Calculated properties

Y₂AsTe in R3m was studied in GGA-PBEsol, where its elastic constant C13 equals 49.46 GPa, its elastic constant C33 equals 139.8 GPa, its elastic constant C44 equals 59.29 GPa, its Drude plasma energy (mean over directions) equals 2.985 eV, its Drude plasma energy (in the basal plane) equals 3.533 eV and its Drude plasma energy (along c) equals 1.329 eV.
IrPt₂Zn in P4/mmm was studied in HSE, where its elastic constant C13 equals 200.5 GPa, its elastic constant C33 equals 365.7 GPa, its elastic constant C44 equals 136.0 GPa, its Poisson's ratio (Hill average) equals 0.323, its longitudinal speed of sound in a polycrystal equals 4.601 km/s and its transverse speed of sound in a polycrystal equals 2.355 km/s.